Computed values

With r²SCAN, we obtain for La2O2(O2) (C2/m, No. 12) an E_form of -3.1 eV/atom.
Calculations on Mn3CoB4 (Pm, No. 6) with r²SCAN yield an E_form of -0.4 eV/atom.